{"compound": "monoclinic ZrO₂", "space_group": "No. 14", "system": "Cl_O–Oᵢ center, charge -2, spin 1/2, on the O site with 3 Zr at a mean 2.09 Å, about C1 symmetry, nucleus: Zr with 7 O at 2.06 to 2.28 Å, 3.15 Å from the atom with the most spin", "method": "HSE06", "remark": "hardly checked against measurements for such a metal; the orbital term is left out, and may be large; the isotropic part lacks core polarization", "⁹¹Zr anisotropic hyperfine coupling constant b (A∥ = a + 2b) [MHz]": -5.74}